DFT results

| Crystal | Symmetry | System | Functional | Remark | Result |
|---|---|---|---|---|---|
| MoSi2 | I4/mmm | dissolved Li, rich limits set by the pure elements or spontaneous vacancies, ignoring other compounds | r2SCAN meta-GGA | not checked against measurements; may not be converged with the cell's size; this route is in doubt | equilibrium Ea for interstitial diffusion from the ground-state site, Mo-rich 5.14 eV; equilibrium Ea for interstitial diffusion from the ground-state site, Si-rich 4.43 eV |
| NiSi | Pnma, no. 62 | dissolved Mn, rich limits set by the pure elements or spontaneous vacancies, ignoring other compounds | PBEsol on r2SCAN geometries | not checked against measurements | equilibrium Ea for interstitial diffusion from the ground-state site, Ni-rich 3.22 eV; equilibrium Ea for interstitial diffusion from the ground-state site, Si-rich 4.40 eV |
| Nb2N | P-31m, no. 162 | dissolved Ag, rich limits set by the pure elements or spontaneous vacancies, ignoring other compounds | optB86b-vdW on r2SCAN geometries | not checked against measurements | equilibrium Ea for interstitial diffusion from the ground-state site, Nb-rich 4.53 eV; equilibrium Ea for interstitial diffusion from the ground-state site, N-rich 6.10 eV |
| TiC | Fm-3m, no. 225 | dissolved Mg, rich limits set by the pure elements or spontaneous vacancies, ignoring other compounds | RPBE on r2SCAN geometries | not checked against measurements | equilibrium Ea for interstitial diffusion from the ground-state site, Ti-rich 6.18 eV; equilibrium Ea for interstitial diffusion from the ground-state site, C-rich 6.68 eV |
| Ti | P63/mmc, no. 194 | dissolved Mn | r2SCAN meta-GGA | this method missed its lab check | equilibrium interstitial diffusion activation energy Q, measured from its lowest-energy site 1.82 eV |
| W2C | P-31m, no. 162 | dissolved Ru, rich limits set by the pure elements or spontaneous vacancies, ignoring other compounds | optB86b-vdW on r2SCAN geometries | not checked against measurements | equilibrium Ea for interstitial diffusion from the ground-state site, W-rich 4.99 eV; equilibrium Ea for interstitial diffusion from the ground-state site, C-rich 5.07 eV |
| W | Pm-3n | dissolved Ru | optB86b-vdW on r2SCAN geometries | the same calculation in r2SCAN missed its lab check | equilibrium interstitial diffusion activation energy Q, measured from its lowest-energy site 7.18 eV |
| WSi2 | I4/mmm, no. 139 | dissolved Sn, rich limits set by the pure elements or spontaneous vacancies, ignoring other compounds | r2SCAN meta-GGA | not checked against measurements; may not be converged with the cell's size; a lower, disordered structure isn't counted; this route is in doubt | equilibrium Ea for interstitial diffusion from the ground-state site, W-rich 9.34 eV; equilibrium Ea for interstitial diffusion from the ground-state site, Si-rich 8.87 eV |
| Mo2N | I41/amd | dissolved Au, rich limits set by the pure elements or spontaneous vacancies, ignoring other compounds | optB86b-vdW on r2SCAN geometries | not checked against measurements; the host's order may not be its lowest; the perfect host can distort, which makes this less sure; a lower, rearranged form of the interstitial may be missing; this route is in doubt | equilibrium Ea for interstitial diffusion from the ground-state site, Mo-rich 6.05 eV; equilibrium Ea for interstitial diffusion from the ground-state site, N-rich 6.30 eV |
| Ta4N5 | I4/m | dissolved Ag, rich limits set by the pure elements or spontaneous vacancies, ignoring other compounds | r2SCAN meta-GGA | not checked against measurements; this route is in doubt | equilibrium Ea for interstitial diffusion from the ground-state site, Ta-rich 5.52 eV; equilibrium Ea for interstitial diffusion from the ground-state site, N-rich 5.30 eV |
| Nb | Im-3m, no. 229 | dissolved Cu | PBEsol on r2SCAN geometries | the same calculation in r2SCAN missed its lab check | equilibrium interstitial diffusion activation energy Q, measured from its lowest-energy site 2.70 eV |
| TiSi2 | Fddd, no. 70 | dissolved In, rich limits set by the pure elements or spontaneous vacancies, ignoring other compounds | PBEsol on r2SCAN geometries | not checked against measurements | equilibrium Ea for interstitial diffusion from the ground-state site, Ti-rich 4.66 eV; equilibrium Ea for interstitial diffusion from the ground-state site, Si-rich 3.65 eV |
| Ti2N | P42/mnm, no. 136 | dissolved Ge, rich limits set by the pure elements or spontaneous vacancies, ignoring other compounds | optB86b-vdW on r2SCAN geometries | not checked against measurements; a lower, disordered structure isn't counted; this route is in doubt | equilibrium Ea for interstitial diffusion from the ground-state site, Ti-rich 1.74 eV; equilibrium Ea for interstitial diffusion from the ground-state site, N-rich 2.16 eV |
| Ta | Im-3m, no. 229 | dissolved Cu | PBEsol on r2SCAN geometries | the same calculation in r2SCAN missed its lab check | equilibrium interstitial diffusion activation energy Q, measured from its lowest-energy site 3.09 eV |
| Ta2C | P-3m1, no. 164 | dissolved Cu, rich limits set by the pure elements or spontaneous vacancies, ignoring other compounds | r2SCAN meta-GGA | not checked against measurements | equilibrium Ea for interstitial diffusion from the ground-state site, Ta-rich 4.02 eV; equilibrium Ea for interstitial diffusion from the ground-state site, C-rich 5.12 eV |
| Ti5Si3 | P63/mcm, no. 193 | dissolved Pt, rich limits set by the pure elements or spontaneous vacancies, ignoring other compounds | optB86b-vdW on r2SCAN geometries | not checked against measurements; a lower electronic state may exist | equilibrium Ea for interstitial diffusion from the ground-state site, Ti-rich 2.17 eV; equilibrium Ea for interstitial diffusion from the ground-state site, Si-rich 1.42 eV |
| ZrN | Fm-3m, no. 225 | dissolved Zn, rich limits set by the pure elements or spontaneous vacancies, ignoring other compounds | RPBE on r2SCAN geometries | not checked against measurements | equilibrium Ea for interstitial diffusion from the ground-state site, Zr-rich 6.53 eV; equilibrium Ea for interstitial diffusion from the ground-state site, N-rich 8.50 eV |
| HfN | Fm-3m, no. 225 | dissolved Zn, rich limits set by the pure elements or spontaneous vacancies, ignoring other compounds | PBEsol on r2SCAN geometries | not checked against measurements | equilibrium Ea for interstitial diffusion from the ground-state site, Hf-rich 7.73 eV; equilibrium Ea for interstitial diffusion from the ground-state site, N-rich 9.63 eV |
| WN | Pm-3m, no. 221 | dissolved Ag, rich limits set by the pure elements or spontaneous vacancies, ignoring other compounds | r2SCAN meta-GGA | not checked against measurements | equilibrium Ea for interstitial diffusion from the ground-state site, W-rich 4.46 eV; equilibrium Ea for interstitial diffusion from the ground-state site, N-rich 5.25 eV |
| Ta2N | P-31m | dissolved Ti, rich limits set by the pure elements or spontaneous vacancies, ignoring other compounds | r2SCAN meta-GGA | not checked against measurements; a lower, disordered structure isn't counted; this route is in doubt | equilibrium Ea for interstitial diffusion from the ground-state site, Ta-rich 8.86 eV; equilibrium Ea for interstitial diffusion from the ground-state site, N-rich 10.41 eV |
| TiN | Fm-3m, no. 225 | dissolved Na, rich limits set by the pure elements or spontaneous vacancies, ignoring other compounds | optB86b-vdW on r2SCAN geometries | not checked against measurements | equilibrium Ea for interstitial diffusion from the ground-state site, Ti-rich 8.29 eV; equilibrium Ea for interstitial diffusion from the ground-state site, N-rich 10.80 eV |
| TaN | P-6m2, no. 187 | dissolved Co, rich limits set by the pure elements or spontaneous vacancies, ignoring other compounds | PBEsol on r2SCAN geometries | not checked against measurements | equilibrium Ea for interstitial diffusion from the ground-state site, Ta-rich 7.15 eV; equilibrium Ea for interstitial diffusion from the ground-state site, N-rich 9.82 eV |
| V2N | P-31m | dissolved Al, rich limits set by the pure elements or spontaneous vacancies, ignoring other compounds | PBEsol on r2SCAN geometries | not checked against measurements | equilibrium Ea for interstitial diffusion from the ground-state site, V-rich 5.51 eV; equilibrium Ea for interstitial diffusion from the ground-state site, N-rich 7.20 eV |
| Mo2C | Pbcn | dissolved Al, rich limits set by the pure elements or spontaneous vacancies, ignoring other compounds | PBEsol on r2SCAN geometries | not checked against measurements | equilibrium Ea for interstitial diffusion from the ground-state site, Mo-rich 5.05 eV; equilibrium Ea for interstitial diffusion from the ground-state site, C-rich 5.35 eV |